Calculated properties

MoOBr2I2 in C2/m by vdW-DF-cx -> volume 28 Å³ per atom
BiPO4 (bismuth(III) phosphate) in I41/a by DFT-PBEsol -> elastic constant C33 196.7 GPa, elastic constant C44 37.55 GPa, Poisson's ratio (Hill average) 0.397, longitudinal speed of sound in a polycrystal 5.195 km/s, transverse speed of sound in a polycrystal 2.150 km/s, elastic Debye temperature 319.1 K
SrPdSb in P-6m2, +2% uniaxial strain along [1-100] by DFT-r2SCAN -> lowest optical phonon at the zone centre (negative if imaginary) 89.93 cm⁻¹
Ir5Al4Ge in P4/mmm, +1% uniaxial strain along [110] by DFT-PBEsol -> uniaxial stress, positive in tension 1.705 GPa
TaRuBi in F-43m by DFT-PBEsol (remark: doubtful) -> mean electronic relative permittivity 22.14, mean lattice thermal conductivity at 300 K 12.89 W/(m K), mean lattice thermal conductivity at 300 K with a single isotope of each element 12.97 W/(m K), long-wavelength refractive index (mean over directions) 4.705
CaPdGa2Ge in I4mm by MACE-MPA-0 (machine-learned potential) (remark: without LO-TO splitting) -> highest zone-center phonon frequency 195 cm⁻¹
AuGeSb in P3m1, on the lattice of AuGeAs by DFT (LDA) -> density of states within about 0.2 eV of the Fermi level 0.369 states/eV per atom, mean Fermi velocity 12.23 10⁵ m/s
Hf2RhZn in P4/mmm by DFT-HSE06 -> density of states within about 0.2 eV of the Fermi level 0.438 states/eV per atom, mean Fermi velocity 5.234 10⁵ m/s